Computed values

| formula | system | theory | remark | share of the named motion in the band [%] |
|---|---|---|---|---|
| α-cristobalite SiO₂(101) at a coverage of 4.9 NH₂ nm⁻² | band of the bend of NH bonded to Hf and Si (one mode per cell) at the reacting site after the step N-H* + HfCl4 → N-HfCl3* + HCl, computational cell 1.6 nm² in area | r2SCAN+rVV10 | one of several forms of this termination; the product may have lower forms | 78 |